DFT results

Formula & Case & Method & Remark & Vertical ionization potential [eV] & Adiabatic IE [eV] & Vertical electron affinity (VEA) [eV] & Anion VDE [eV] \\
\hline
gaseous SiHMeCl & name: chlorohydrido(methyl)silicon & ωB97M-V//ωB97X-D3(BJ) & not checked against measurements & 8.16 & 7.10 & 0.93 & 2.34 \\